We ran r2SCAN+rVV10 on the (11-20) surface of Sn2AsTe (space group R3m) (6.1 Å film) and found that its density of states within about 0.2 eV of the Fermi level is 0.347 states/eV per atom. We ran OFR2 on cubic Fe12NbTa3 (space group Im-3m, cubic) (remark: doubtful: it includes the strain energy of another functional's geometry) and found that its energy of formation is 0.0 eV/atom. We ran HISS on a sheet of Sn3ZnO4 (space group Amm2) (2 layers) and found that its computed band gap is 2.2 eV. When trigonal Al2SrH2(11-20) (space group P-3m1, trigonal) (11.3 Å film) is calculated with DFT-HSE06, the computed band gap is 0.0 eV. We ran mBEEF on Ru2Ir2Co (space group Immm) and found that its computed band gap is 0.0 eV. We ran PBEsol+DMFT on rhombohedral Fe3Sc (space group R-3m, rhombohedral) and found that its largest lasting moment of a d shell in the paramagnet is 1.463 μB and its largest instantaneous moment of a d shell is 2.216 μB. We ran SevenNet-l3i5 (machine-learned potential) on tetragonal Ru6NbTa3Ca2 (space group I4mm, tetragonal) and found that its transverse speed of sound in a polycrystal is 1.998 km/s and its elastic Debye temperature is 258.3 K. When WFeIr2 (space group P4/mmm) is calculated with PBEsol+DMFT, the largest lasting moment of a d shell in the paramagnet is 0.343 μB and the largest instantaneous moment of a d shell is 1.817 μB. We ran DFT-PBEsol on chalcopyrite CdSiAs2 and found that its mean electron mass is 0.05 m_e. When monoclinic PtNiPd4Co2 (space group Pm, monoclinic) is calculated with DFT-r2SCAN, the net moment is 0.8 μB/atom. When tetragonal WTaGe2Si2(110) (space group P4/mmm, tetragonal) (11.6 Å film) is calculated with DFT-PBEsol, the surface energy is 2.2 J/m2. We ran DFT (LDA) on monoclinic SnNaF2Br(001) (space group P21/m, monoclinic) (7.7 Å film) and found that its electron affinity is 2.6 eV.